Simulation summary

1. HfZr in P-6m2, no. 187: DFT (PBEsol) softest optical mode frequency at q = 0 (negative if unstable) 80.24 cm-1
2. ZrSSe, atomically thin sheet, +2% equibiaxial in-plane strain: SevenNet-0 (machine-learned potential) softest optical mode frequency at q = 0 (negative if unstable) 114.0 cm-1
3. CoNiGeSi in Pmmm, no. 47: MACE-MPA-0 (machine-learned potential) softest optical mode frequency at q = 0 (negative if unstable) -49.70 cm-1
4. SnSiO4 in I41md: DFT (PBE) (remark: doubtful) softest optical mode frequency at q = 0 (negative if unstable) -146.0 cm-1